Crystal, Symmetry, System, Theory, Result
Ti3Se4, "P63/m, no. 176", "Zr atom occupying a Ti lattice site, site fraction 1/12", PET-MAD-S 1.6 (machine-learned potential), substitution energy -0.36 eV
KHO, P21/c, "(010) surface, 7.9 Å film", DFT-r2SCAN, electron affinity 0.67 eV
Ca3Cu2Al7, "C2/m, no. 12", "(100)-oriented surface, 13.5 Å slab", MACE-MPA-0 (machine-learned potential), surface energy 0.90 J/m²
BeCdSe2, I-42d, "(110) surface, 6.0 Å film", DFT (LDA), electron affinity 4.00 eV
CoPdNi, "C2/m, no. 12", "(100)-oriented surface, 5.3 Å slab", LDA+SOC, work function 5.12 eV
Li2MgRuO4, "P2/m, no. 10", "neutral Ru vacancy defect, 32-site supercell", DFT-HSE06, calculated widest gap near the Fermi level 0.852 eV; calculated gap between filled and empty levels 0.148 eV; net spin moment of the cell 8 μB; largest spin moment on one atom 1.885 μB
LaCrS3, "Pnma, no. 62", "P atom occupying a S lattice site (next to 2 Cr), site fraction 1/24", DFT-HSE06, calculated widest gap near the Fermi level 0.455 eV; calculated gap between filled and empty levels 0.455 eV; net spin moment of the cell 23 μB; largest spin moment on one atom 3.068 μB
SiGe, "Fmmm, no. 69", "(100)-oriented surface, 13.7 Å layer with hydrogen surface passivation", r2SCAN+SOC, electron affinity 3.72 eV